Fe1 Pt2 Ru1 (P4/mmm)
functional: hybrid DFT (HSE06)
remark: doubtful: a missing or small moment may come from starting with too little spin, or none
ΔE_mix vs. P4/mmm FePt and P4/mmm RuPt: -51.84 meV atom⁻¹